Calculations on Si incorporated on the B sublattice (SiB) in BiScB2O6 (No. 148) with the study of a defect in HSE06 (with r2SCAN+rVV10's lattice and size correction) yield a defect acceptor ionization energy EA − EV calculated with HSE06 of 3.54 eV, a deepest defect level from the nearest band edge (HSE06) of 1.61 eV and a Si donor level below the conduction band minimum (HSE06) of 1.61 eV. With the study of a defect in HSE06 (with r2SCAN+rVV10's lattice and size correction), we obtain for interstitial H in Cu2Ga2Te3S (C2) a defect acceptor ionization energy EA − EV calculated with HSE06 of 0.68 eV, a deepest defect level from the nearest band edge (HSE06) of 0.68 eV, a Hi donor depth below the CBM, calculated with the HSE06 hybrid functional of 0.88 eV and a H⁺ interstitial formation energy at the valence band edge with respect to gas-phase H2 (HSE06 hybrid functional) of 1.45 eV.